Calculations on the (F_O–N_O) defect complex in monoclinic zirconium(IV) oxide (#14) (charge -1, spin 1/2, on the O site with 4 Zr at a mean 2.21 Å and the O site with 3 Zr at a mean 2.09 Å, about C1 symmetry, nucleus: Zr with 7 O at 2.06 to 2.30 Å, 5.7 Å from the atom with the most spin) with r2SCAN on HSE06 geometries (remark: not checked against measurements) yield a quadrupolar coupling constant of ⁹¹Zr of -23.8 MHz.